Calculated properties

crystal, symmetry, system, functional, atomic volume [Å³ per atom]
K2NiF4-type Sr2CoO4, -, -, r²SCAN+U, 13.1
Zr3Mo7S18, Cm, -, r²SCAN, 19.1
TiTc4OsN2, P-6m2, -, r²SCAN, 11.9
BaAlAc3Te3, Pm-3m, -, r²SCAN+rVV10, 38.6
Ba3Y4O9, R3, -, r²SCAN, 17.0
Li2MgCl4, Fd-3m, -, r²SCAN, 20.5
Ca2Hf5Be12, R-3m, no spin, r²SCAN, 15.3
La2YGaO6, R-3, -, r²SCAN, 13.6